Simulation summary

According to HSE06, Ca2MnTc3O9 (Pnma, no. 62) has a calculated band gap Eg of 2.46 eV.

According to HSE06, NaCaGd2Y3O5Br2Cl4 (Cm, no. 8) has a calculated band gap Eg of 1.63 eV.

According to r²SCAN+rVV10, CuHgPCl (C2/m, no. 12) has a calculated band gap Eg of 0.79 eV.

According to HSE06 with spin-orbit coupling, Ba3BiN (P63/mmc, no. 194) has a calculated band gap Eg of 0.99 eV.

According to r2SCAN, VCuSi (P4/nmm) has a calculated band gap Eg of 0.00 eV.

At the r2SCAN level, SnGeC (P-3) shows a calculated band gap Eg of 0.00 eV.

According to r²SCAN+rVV10, YAgTa2Te6 (P63/mcm, no. 193) has a calculated band gap Eg of 0.00 eV.

According to r²SCAN+rVV10, PtHfTeSe6 (P21/m, no. 11) has a calculated band gap Eg of 0.73 eV.

At the r2SCAN level, Li6Ni2CuN3 (C2/m, no. 12) shows a calculated band gap Eg of 0.00 eV.

According to TASK, Cs3Ca7Cl2F15 (Cmmm, no. 65) has a calculated band gap Eg of 7.40 eV.

At the r²SCAN+rVV10 level, Sn2BiF (R-3m) shows a calculated band gap Eg of 0.00 eV.

According to r2SCAN, CrB-type ScGa has a calculated band gap Eg of 0.00 eV.

According to GW (G₀W₀@r²SCAN), AlO(NO3) (F-43m) has a calculated band gap Eg of 4.98 eV.

At the HSE06 level, berlinite (AlPO4) shows a calculated band gap Eg of 7.81 eV. Experiment gives AlPO4 (phase not stated) an optical gap of 8.1 eV.

At the HSE06 level, ordered Cs0.75Li0.25Ge (Pnma, no. 62) shows a calculated band gap Eg of 1.60 eV.

At the GW (G₀W₀@r²SCAN) level, TlGaSe2 (I4/mcm) (start: r²SCAN) shows a calculated band gap Eg of 1.46 eV. When TlGaSe2 (monoclinic, C2/c) is measured, the band gap is 1.95 eV (indirect).

According to r²SCAN+rVV10, Cs2SrCdI6 (I4/m, no. 87) has a calculated band gap Eg of 2.88 eV.

At the HSE06 level, ScZnPS (P3m1, no. 156) shows a calculated band gap Eg of 1.35 eV.

According to r2SCAN, BaHgICl (P4/nmm, no. 129) has a calculated band gap Eg of 0.85 eV.

At the r2SCAN level, InAlO (P21/m, no. 11) shows a calculated band gap Eg of 0.00 eV.

According to r²SCAN+rVV10, P2O2Te (P1, no. 1) has a calculated band gap Eg of 0.27 eV.

At the r2SCAN level, CaIr3 (R-3m) shows a calculated band gap Eg of 0.00 eV.

According to HSE06, CaAgCu2Co2Ge2O12 (Pnnn, no. 48) has a calculated band gap Eg of 1.49 eV.

According to r2SCAN, RuB3 (P-3) (no spin) has a calculated band gap Eg of 0.00 eV.

According to HSE06, B2S3 (I213) has a calculated band gap Eg of 2.04 eV. Experimentally, B2S3 (phase not stated) has a band gap of 3.7 eV.

According to r2SCAN, AgNbO4 (P-1, no. 2) has a calculated band gap Eg of 0.91 eV.

According to HSE06, K2HgSnTe4 (I-42m) has a calculated band gap Eg of 1.10 eV.

According to r²SCAN+rVV10, RhSb (Pnma) has a calculated band gap Eg of 0.00 eV.

At the r²SCAN+U level, TiV2O4 (Ama2) shows a calculated band gap Eg of 0.75 eV.

According to r²SCAN+rVV10, ScMn2Si2 (I4/mmm, no. 139) has a calculated band gap Eg of 0.00 eV.

At the HSE06 level, P2O5 (C2/m, no. 12) shows a calculated band gap Eg of 7.21 eV. In the lab, P2O5 (amorphous) shows an optical gap of 8.6 eV (UV absorption edge).

According to r²SCAN+rVV10, Ir2WTe6 (P21/m) has a calculated band gap Eg of 0.00 eV.